Calculated properties

1. added argon atom in amorphous Ti<sub>35</sub>Si<sub>22</sub>N<sub>43</sub>, mean over cells, no tunneling: PBEsol + harmonic transition-state theory on rescaled r2SCAN geometries and vibrations (remark: not checked against measurements; a most stable site has a host atom moved to another place, and a lower one may have been missed; mostly host atoms move at a saddle, so the prefactor is poor; leaves out a cell with no converged saddle; for H in metallic glasses such barriers are mostly above the measured ones; a learned potential made the glass; may be off by several orders of magnitude) log₁₀ D (D in m²/s) at 25 °C -75.8, log₁₀ D (D in m²/s) at 100 °C -62.0, log₁₀ D (D in m²/s) at 400 °C -37.6
2. RhSi (space group Pnma), Ga migration by the vacancy mechanism, on Si's site, paired with a vacancy of Si, axes b < a < c: r²SCAN net Bader charge of the Ga atom in the transition state 0.52 e, magnetic moment of Ga at the transition state 0 μB, relaxation volume ΔV<sub>rel</sub> at the transition state 0.5 Å^3, shortest Ga–Si separation in the transition-state geometry 2.38 angstrom, shortest Ga–Rh separation in the transition-state geometry 2.40 angstrom
3. the aqueous cleavage of the Si-O bond of Si(OSiH3)3-OSiH3 (a cluster model of SiO2) by HF with H3PO4, 3 further explicit waters, etchant at 1 mol/L, its parts already together, associative path: r2SCAN-D4/SMD//B3LYP-D4 (remark: this method missed its lab check) Gibbs free energy change from the separated reactants to the product complex at 25 °C 24.3 kJ mol⁻¹
4. Ta(110) (clean surface), ordered monolayer of the carboxylic acid C7H5F9O2 (R-COOH → RCOO* + ½ H2, R = 1H,1H,2H,2H-perfluorohexyl), 2.61 molecules per nm², 1 per cell: BEEF-vdW on rev-vdW-DF2 geometries (remark: not checked against measurements) φ (uncoated substrate) 5.01 eV
5. ordered Hf<sub>0.5</sub>Zr<sub>0.5</sub>O<sub>2</sub> (space group Pc), Sc substitutional on Hf (Sc<sub>Hf</sub>), polar orthorhombic phase, Hf and Zr in alternate (001) planes, charge 0, spin 1/2, about C1 symmetry, nucleus: O with 2 Zr at 2.11 to 2.22 Å, 1 Hf at 2.12 Å and 1 Sc at 2.32 Å, 2.77 Å from the atom with the most spin: PBEsol on HSE06 geometries (remark: a lower, rearranged state exists) isotropic hyperfine parameter a for ¹⁷O -1.15 MHz, anisotropic part b of the ¹⁷O hyperfine interaction (A∥ = a<sub>iso</sub> + 2b) -3.73 MHz, nuclear quadrupole coupling constant of ¹⁷O -1.42 MHz, site spin magnetisation (Voronoi-cell integration) 0.022 electrons
6. homogeneous gas-phase protolytic reaction between WH<sub>2</sub>Br<sub>3</sub> and H<sub>2</sub> producing WH<sub>3</sub>Br<sub>2</sub> and HBr: transition-state theory with Eckart tunneling on CCSD(T)//ωB97X-D3(BJ) (remark: the same calculation in ωB97M-V missed its lab check on rates; strong spin-orbit coupling is left out; its basis overbinds saddles with such heavy atoms, so the barrier is probably too low) log10 k<sub>HPL</sub> at 100 °C (k in cm³/molecule/s) -26.6, log10 k<sub>HPL</sub> at 200 °C (k in cm³/molecule/s) -23.5, log10 k<sub>HPL</sub> at 300 °C (k in cm³/molecule/s) -21.5, log10 k<sub>HPL</sub> at 400 °C (k in cm³/molecule/s) -20.1
7. Ge, Te at a substitutional site (Te<sub>Ge</sub>), neutral: r²SCAN (remark: sensitive to a small gap between the defect's levels) diagonal element of the isotropic on-site force-constant matrix of Te 7.2 eV/Å²
8. amorphous In-Zn-O with In:Zn = 1:3, O atom (bonded to 2 In and 2 Zn; 3.16 Å from the defect) at an O vacancy holding one H (charge +1; as H on metal; the missing O was bonded to 1 In and 3 Zn; nearest metals Zn at 1.7 Å, Zn at 2.2 Å, In at 2.2 Å, Zn at 2.5 Å and Zn at 3.2 Å): r²SCAN (remark: such values missed their lab check; a learned potential made the glass) C_Q(¹⁷O) -1.42 MHz, η<sub>Q</sub> 0.51
9. amorphous In-Zn oxide (In:Zn = 2:1), In atom (bonded to 6 O; 3.75 Å from the defect) at an O vacancy (charge +2; the missing O was bonded to 3 In; nearest metals In at 2.3 Å, In at 2.7 Å, In at 2.8 Å, Zn at 2.9 Å and Zn at 3.0 Å): LAK on r2SCAN geometries (remark: such values missed their lab check, which had only other elements; a learned potential made the glass; includes a lasting rearrangement of the glass) C_Q(¹¹⁵In) 153 MHz
10. monoclinic (P21/c) Hf0.5Zr0.5O2 with Ho on 12.5% of the cation sites and compensating vacancies on 3.12% of the O sites, stress-free, one quasi-random Hf14Zr14Ho4O62 cell: r2SCAN+rVV10 mass density 7.978 g/cm3, effective polar-mode frequency 337 cm-1
11. beta-Ga2O3 (space group C2/m), interstitial As, charge +5, no free-carrier scattering, 1e20 defects/cm³, 300 K, relaxation-time approximation: PBEsol (partly with r2SCAN force constants) + T-matrix and Boltzmann transport (remark: the same calculation in r2SCAN missed its lab check on dopants that give free carriers; the defect's scattering is probably a little low) frequency at which the cumulative κ<sub>L</sub> reaches 50% of its total 1.5 THz, cutoff phonon mean free path for 50% accumulation of κ<sub>lat</sub> 100 nm
12. m-HfO<sub>2</sub>(-111) fluorinated to 18.3 F atoms/nm², one impact of a neutral 75 eV Ar atom, incident along the normal, aimed at a point 0.1 Å from the middle of the widest gap between the top atoms, on a line that passes 1.73 Å from F 1.0 Å above the top and 1.85 Å from F 0.3 Å above the top, slab at 0 K, at the moment of the greatest force on the projectile: r2SCAN+rVV10 on r2SCAN geometries (remark: not checked against measurements; one trajectory, not a mean) potential energy change ΔE<sub>pot</sub> from the resting slab and far-off projectile 54.22 eV